compound; space group; system; method; ionization potential [eV]
CdRb₂F₂Cl₂; I4/mmm, tetragonal; (100) face, 6.9 Å film; DFT (r2SCAN); 6.16
Ge₃Si₂C; I-4m2, tetragonal; (100) face, 7.4 Å film, hydrogen-capped; DFT-PBEsol; 3.98
Ga₂BN₃; Imm2, orthorhombic; (100) face, 8.8 Å film; DFT (r2SCAN); 5.56
V₂Al₂O₇; C2/c, monoclinic; (001) face, 9.7 Å film; HISS; 8.45